rev-vdW-DF2//r²SCAN+rVV10 run on hydroxylated α-cristobalite SiO2(101) with 4.9 single silanols per nm², reaction O-Zr(NMe2)3* + NH2 → O-Zr(NMe2)2(NMeCH2)* + NH3 (hydrogen abstraction by a radical; following O-H* + Zr(NMe2)4 → O-Zr(NMe2)3* + HNMe2; the grafted Zr is bonded to one O and one OH of the surface), in-plane supercell area 1.63 nm² (remark: not checked against measurements; the starting surface has a lower form) finished: adsorption energy before reaction (negative if bound) = -0.22 eV, reaction energy (from the separated reactants to the separated products) = -1.14 eV, reaction energy (from the separated reactants to the adsorbed products, before desorption) = -1.26 eV, desorption energy of the gaseous product = 0.13 eV
rev-vdW-DF2//r²SCAN+rVV10 run on H/Si(111) at a coverage of one H on every top-layer Si atom, etch step (*Si)SiBr3 + HBr(g) → *SiH + SiBr4(g) (HBr breaking the last Si-Si back bond; once the site has reacted with 2 HBr), A_cell = 1.15 nm² (remark: not checked against measurements) finished: adsorption energy before reaction (negative if bound) = -0.23 eV
r²SCAN+rVV10 run on β-Si3N4(0001) with surface group densities of 6.0 nm⁻² for NH2 and 6.0 nm⁻² for NH, etch step (*N)SiF3 + Cl2(g) → *NCl + SiClF3(g) (Cl2 breaking the last Si-N back bond; once the site has reacted with 2 HF; the site also has a dative bond), A_cell = 1.50 nm² (remark: not checked against measurements; the reference surface relaxed to a lower form) finished: adsorption energy before reaction (negative if bound) = -0.39 eV
rev-vdW-DF2//r²SCAN+rVV10 run on clean Ge(100)-p(2×2) with buckled dimers, reaction SiH(NMe2)3 → SiH(NMe2)2* + NMe2* (dissociative adsorption), in-plane supercell area 1.28 nm² (remark: not checked against measurements) finished: adsorption energy before reaction (negative if bound) = -1.24 eV, reaction energy (from the separated reactants to the product) = -0.95 eV, reaction energy (from the separated reactants to the product, at the best site found) = -1.15 eV
rev-vdW-DF2//r²SCAN+rVV10 run on clean InAs(001)-β2(2×4), reaction Ga(CH3)3(g) → Ga(CH3)2* + CH3* (dissociative adsorption; Ga(CH3)2 goes to the As atom and CH3 to the In atom) at a threefold atom at the trench's edge and the dimer atom that it bears (bare In and bare As), in-plane supercell area 2.96 nm² (remark: not checked against measurements) finished: adsorption energy before reaction (negative if bound) = -0.56 eV, reaction energy (from the separated reactants to the product) = -0.92 eV
rev-vdW-DF2//r²SCAN+rVV10 run on adsorbate-free (1-102) surface of alpha-phase Al2O3, etch step COF2(g) → COF (on 1 Al and 1 O) + F (on 1 Al) (COF2 breaking its C-F bond), A_cell = 1.22 nm² (remark: not checked against measurements) finished: adsorption energy before reaction (negative if bound) = -0.39 eV, reaction energy (from the separated reactants to the product) = -2.48 eV